* 1.0×10²¹ cm⁻³ P-doped SiC (polytype 4H, P63mc, C-site dopant fraction 2.08%), periodic array of neutral dopants, site beside 4 Si (hexagonal), at the undoped r2SCAN lattice, site symmetry 3m, no spin-orbit coupling: HSE06 on r²SCAN geometries (remark: not checked against measurements; another form is close in energy, and other methods may prefer it) impurity potential seen by electrons 0.00 eV from E$_C$ at a crystal momentum transfer of 1.18 Å⁻¹ (rms matrix element × V$_{cell}$) 55 eV Å³
* 3C-SiC (space group F-43m) with 0.926% of the C atoms replaced by As (4.5×10²⁰ cm⁻³), periodic array of neutral dopants, at the undoped r2SCAN lattice, no spin-orbit coupling: TASK on r²SCAN geometries (remark: not checked against measurements) impurity potential seen by electrons 0.00 eV from E$_C$ at a crystal momentum transfer of 1.44 Å⁻¹ (rms matrix element × V$_{cell}$) 120 eV Å³
* 3C-SiC (space group F-43m) with 0.926% of the C atoms replaced by Ge (4.5×10²⁰ cm⁻³), periodic array of neutral dopants, at the undoped r2SCAN lattice, no spin-orbit coupling: TASK on r²SCAN geometries (remark: not checked against measurements) impurity potential seen by electrons 0.00 eV from E$_C$ at a crystal momentum transfer of 1.44 Å⁻¹ (rms matrix element × V$_{cell}$) 68 eV Å³
* 1.3×10²¹ cm⁻³ Sn-doped SiC (polytype 4H, P63mc, Si-site dopant fraction 2.78%), periodic array of neutral dopants, site beside 4 C (hexagonal), at the undoped r2SCAN lattice, site symmetry 3m, no spin-orbit coupling: HSE06 on r²SCAN geometries (remark: not checked against measurements; another form is close in energy, and other methods may prefer it) impurity potential seen by electrons 0.40 eV from E$_C$ at a crystal momentum transfer of 0.79 Å⁻¹ (rms matrix element × V$_{cell}$) 9 eV Å³
* Te-doped GaN (P63mc, 2.08% of N sites substituted, 9.2×10²⁰ cm⁻³), periodic array of neutral dopants, at the undoped r2SCAN lattice, no spin-orbit coupling: LAK on r²SCAN geometries (remark: not checked against measurements) impurity potential seen by electrons 1.21 eV from E$_C$ at a crystal momentum transfer of 0.61 Å⁻¹ (rms matrix element × V$_{cell}$) 99 eV Å³
* InGaZnO$_4$ (R3m) with [Ti_Ga] = 7.7×10²⁰ cm⁻³ (6.25% of all Ga sites), crystal with Ga and Zn in separate layers, periodic array of neutral dopants, at the undoped r2SCAN lattice, no spin-orbit coupling: TASK on r²SCAN geometries (remark: not checked against measurements; dopant states pin the Fermi level, so the carrier count is an estimate) impurity potential seen by electrons 1.09 eV from E$_C$ at a crystal momentum transfer of 0.60 Å⁻¹ (rms matrix element × V$_{cell}$) 100 eV Å³
* GaAs (F-43m) with 6.25% of the Ga atoms replaced by Ge (1.4×10²¹ cm⁻³), periodic array of neutral dopants, at the undoped r2SCAN lattice, no spin-orbit coupling: TASK on r²SCAN geometries (remark: not checked against measurements) impurity potential seen by electrons 0.41 eV from E$_C$ at a crystal momentum transfer of 1.11 Å⁻¹ (rms matrix element × V$_{cell}$) 110 eV Å³
* bulk SnO$_2$ (P42/mnm) in which W substitutes for 6.25 mol% of the Sn (dopant density 1.7×10²¹ cm⁻³), periodic array of neutral dopants, at the undoped r2SCAN lattice, no spin-orbit coupling: DFT (r2SCAN) (remark: not checked against measurements; dopant states pin the Fermi level, so the carrier count is an estimate) impurity potential seen by electrons 1.90 eV from E$_C$ at a crystal momentum transfer of 0.82 Å⁻¹ (rms matrix element × V$_{cell}$) 57 eV Å³
* bulk Ge (Fd-3m) containing As_Ge defects at a site fraction of 1.85% (8.1×10²⁰ cm⁻³), periodic array of neutral dopants, at the undoped r2SCAN lattice, no spin-orbit coupling, conduction band edge taken at L: HSE06 on r²SCAN geometries (remark: not checked against measurements) impurity potential seen by electrons 0.25 eV from E$_C$ at a crystal momentum transfer of 0.64 Å⁻¹ (rms matrix element × V$_{cell}$) 72 eV Å³
* ZnO (space group P63mc) doped with 2.6×10²¹ cm⁻³ F (6.25% of the O sublattice), periodic array of neutral dopants, at the undoped r2SCAN lattice, no spin-orbit coupling: TASK on r²SCAN geometries (remark: not checked against measurements) impurity potential seen by electrons 1.05 eV from E$_C$ at a crystal momentum transfer of 0.60 Å⁻¹ (rms matrix element × V$_{cell}$) 40 eV Å³
* InGaZnO$_4$ (R3m) with [Hf_Zn] = 7.7×10²⁰ cm⁻³ (6.25% of all Zn sites), crystal with Ga and Zn in separate layers, periodic array of neutral dopants, at the undoped r2SCAN lattice, no spin-orbit coupling: TASK on r²SCAN geometries (remark: not checked against measurements) impurity potential seen by electrons 1.09 eV from E$_C$ at a crystal momentum transfer of 0.60 Å⁻¹ (rms matrix element × V$_{cell}$) 23 eV Å³
* As-doped Si$_3$Ge (P-4m2, 0.694% of Si sites substituted, 2.5×10²⁰ cm⁻³), ordered alloy, periodic array of neutral dopants, site beside 2 Si and 2 Ge, at the undoped r2SCAN lattice, site symmetry mm2, no spin-orbit coupling: LAK on r²SCAN geometries (remark: not checked against measurements; another form is close in energy, and other methods may prefer it) impurity potential seen by electrons 0.18 eV from E$_C$ at a crystal momentum transfer of 0.38 Å⁻¹ (rms matrix element × V$_{cell}$) 54 eV Å³
* R3m InGaZnO$_4$ with 25% of the Ga atoms replaced by Ge (3.1×10²¹ cm⁻³), crystal with Ga and Zn in separate layers, periodic array of neutral dopants, at the undoped r2SCAN lattice, no spin-orbit coupling: DFT (r2SCAN) (remark: not checked against measurements) impurity potential seen by electrons 2.69 eV from E$_C$ at a crystal momentum transfer of 1.12 Å⁻¹ (rms matrix element × V$_{cell}$) 61 eV Å³
* β-Ga$_2$O$_3$:W (C2/m) with [W] = 1.6×10²¹ cm⁻³ (4.17% of the Ga sites), periodic array of neutral dopants, site beside 6 O, at the undoped r2SCAN lattice, site symmetry m, no spin-orbit coupling: HSE06 on r²SCAN geometries (remark: not checked against measurements) impurity potential seen by electrons 1.21 eV from E$_C$ at a crystal momentum transfer of 0.67 Å⁻¹ (rms matrix element × V$_{cell}$) 52 eV Å³
* P63mc 4H-SiC with 1.56% substitution of C by Sn (7.6×10²⁰ cm⁻³), periodic array of neutral dopants, site beside 4 Si (hexagonal), at the undoped r2SCAN lattice, site symmetry 3m, no spin-orbit coupling: TASK on r²SCAN geometries (remark: not checked against measurements; another form is close in energy, and other methods may prefer it) impurity potential seen by electrons 0.00 eV from E$_C$ at a crystal momentum transfer of 1.18 Å⁻¹ (rms matrix element × V$_{cell}$) 110 eV Å³
* monoclinic Ga$_2$O$_3$ (β phase, C2/m) with a substitutional H density of 6.3×10²⁰/cm³ (1.11% of the O lattice sites), periodic array of neutral dopants, site beside 3 Ga (1 of them tetrahedral), at the undoped r2SCAN lattice, site symmetry m, no spin-orbit coupling: TASK on r²SCAN geometries (remark: not checked against measurements; another form is close in energy, and other methods may prefer it) impurity potential seen by electrons 0.92 eV from E$_C$ at a crystal momentum transfer of 0.56 Å⁻¹ (rms matrix element × V$_{cell}$) 170 eV Å³
* 1.3×10²¹ cm⁻³ Sb-doped SiC (polytype 4H, P63mc, Si-site dopant fraction 2.78%), periodic array of neutral dopants, site beside 4 C (quasi-cubic), at the undoped r2SCAN lattice, site symmetry 3m, no spin-orbit coupling: LAK on r²SCAN geometries (remark: not checked against measurements; another form is close in energy, and other methods may prefer it) impurity potential seen by electrons 0.40 eV from E$_C$ at a crystal momentum transfer of 0.79 Å⁻¹ (rms matrix element × V$_{cell}$) 10 eV Å³
* InGaZnO$_4$ (R3m) with [W_In] = 7.7×10²⁰ cm⁻³ (6.25% of all In sites), crystal with Ga and Zn in separate layers, periodic array of neutral dopants, at the undoped r2SCAN lattice, site symmetry 3m, no spin-orbit coupling: DFT (r2SCAN) (remark: not checked against measurements; dopant states pin the Fermi level, so the carrier count is an estimate) impurity potential seen by electrons 1.09 eV from E$_C$ at a crystal momentum transfer of 0.60 Å⁻¹ (rms matrix element × V$_{cell}$) 44 eV Å³
* Ge-doped Si (Fd-3m, 3.12 at.% substitutional Ge, 1.5×10²¹ cm⁻³), periodic array of neutral dopants, at the undoped r2SCAN lattice, no spin-orbit coupling: HSE06 on r²SCAN geometries (remark: not checked against measurements) impurity potential seen by electrons 0.13 eV from E$_C$ at a crystal momentum transfer of 1.15 Å⁻¹ (rms matrix element × V$_{cell}$) 11 eV Å³
* InAs (F-43m) at a substitutional Si doping level of 2.8×10²⁰ cm⁻³ (In-site dopant fraction x = 1.56%), periodic array of neutral dopants, at the undoped r2SCAN+rVV10 lattice, no spin-orbit coupling: DFT (r2SCAN) (remark: not checked against measurements) impurity potential seen by electrons 1.25 eV from E$_C$ at a crystal momentum transfer of 0.45 Å⁻¹ (rms matrix element × V$_{cell}$) 190 eV Å³
* β-Ga2O3 (C2/m) with Zr on 8.33% of the Ga sites (3.2×10²¹ cm⁻³), periodic array of neutral dopants, site beside 6 O, at the undoped r2SCAN lattice, no spin-orbit coupling: LAK on r²SCAN geometries (remark: not checked against measurements) impurity potential seen by electrons 1.74 eV from E$_C$ at a crystal momentum transfer of 0.87 Å⁻¹ (rms matrix element × V$_{cell}$) 23 eV Å³
* InAs (F-43m) with Te on 6.25% of the As sites (1.1×10²¹ cm⁻³), periodic array of neutral dopants, at the undoped r2SCAN+rVV10 lattice, no spin-orbit coupling: TASK on r²SCAN geometries (remark: not checked against measurements) impurity potential seen by electrons 1.19 eV from E$_C$ at a crystal momentum transfer of 1.03 Å⁻¹ (rms matrix element × V$_{cell}$) 19 eV Å³
* InAs (F-43m) at a substitutional Bi doping level of 5.6×10²⁰ cm⁻³ (As-site dopant fraction x = 3.12%), periodic array of neutral dopants, at the undoped r2SCAN+rVV10 lattice, no spin-orbit coupling: TASK on r²SCAN geometries (remark: not checked against measurements) impurity potential seen by electrons 1.27 eV from E$_C$ at a crystal momentum transfer of 0.90 Å⁻¹ (rms matrix element × V$_{cell}$) 64 eV Å³
* β-Ga$_2$O$_3$:Mo (C2/m) with [Mo] = 3.2×10²¹ cm⁻³ (8.33% of the Ga sites), periodic array of neutral dopants, site beside 6 O, at the undoped r2SCAN lattice, no spin-orbit coupling: LAK on r²SCAN geometries (remark: not checked against measurements) impurity potential seen by electrons 1.74 eV from E$_C$ at a crystal momentum transfer of 0.87 Å⁻¹ (rms matrix element × V$_{cell}$) 23 eV Å³